Crystal, Symmetry, Case, Theory, Formation energy from the elements [eV/atom], measured
Zr2WCrB2N2, "Amm2, No. 38", without spin polarization, r²SCAN, -1.2, -
Mn3InGaAs4, P-42m, -, r²SCAN+rVV10, -0.3, -
LaMn2Au4, I4/mmm, -, r²SCAN, -0.6, -
Bi2Cu2O5, "Ibam, No. 72", -, r²SCAN+rVV10, -1.0, -
α″-Fe8N, -, -, r²SCAN, -0.1, Fe8N (phase not stated): formation enthalpy = -11.286 kJ/mol (298 K)
Ca2Fe2TaN5, Cmc21, -, r²SCAN, -0.9, -
Nb3Zn, "Pm-3n, No. 223", -, r²SCAN, 0.0, -
MgSe, "P-43m, No. 215", -, r²SCAN, -1.3, "MgSe (rocksalt, Fm-3m): formation enthalpy = -272.3 kJ/mol (298 K)"
Mo2Mn4Zn5Al2B2, "Cmmm, No. 65", -, r²SCAN, -0.2, -
RuVO4, "I41md, No. 109", -, r²SCAN+U, -1.9, -
InGeO, "Fm-3m, No. 225", -, r²SCAN, -0.6, -
NdCrS3, "Pnma, No. 62", -, r²SCAN, -1.7, -